First-principles data

## KZn₄As₂P (R3̄m)
r²SCAN+rVV10 results
mass per unit volume: 4.82 g/cm^3
energy relative to competing phases: 30 meV per atom
cohesive energy: 2.53 eV/atom

## Sc₂OsSn (Fm3̄m)
r²SCAN+rVV10 results
E_form: -0.48 eV/atom

## Mg2ZrIn3 (Cmmm), (131) surface
the study of adsorption in BEEF-vdW (on RPBE's structures) results
Bayesian error estimate σ for the adsorption energy of chlorine (BEEF-vdW): 0.26 eV

## NbMoB (Cmcm)
DFT-PBEsol results
modulus of rigidity: 160 GPa
Young's modulus E: 403 GPa

## glaserite-type K₃ScV₂O₈ (0001) surface
DFT-r2SCAN results
surface energy per unit area: 0.41 J m⁻²

## Co₂FeSi (Fm3̄m), double counting: fixed, kelvin: 600
r²SCAN+DMFT at 600 K with a fixed double counting, paramagnetic results
paramagnetic DMFT band gap: 0.0 eV
maximum persistent local moment μ_loc (one Cartesian component, paramagnetic DMFT): 2.46 μB
largest DMFT instantaneous local moment m_inst along the spin quantisation axis: 2.69 μB

## zirconium phosphite (P3̄m1)
r²SCAN+D4 results
mass per unit volume: 3.02 g/cm^3
energy relative to competing phases: -18 meV per atom

## CuHg₂InS₄ (I4̄2m)
DFT-HSE06 results
computed Eg^dir: 0.67 eV
computed Eg (with SOC): 0.66 eV